DFT results

rVV10 gives HfSeTe (P3m1, no. 156) (remark: without LO-TO splitting) a highest optical phonon frequency at Γ of 201 cm-1. CHGNet 0.3.0 (machine-learned potential) predicts that Ca₂Co₃Au (R3̄m, no. 166) ((101̄0) biaxial strain, ε = +1%) (remark: without LO-TO splitting) has a highest optical phonon frequency at Γ of 211 cm-1.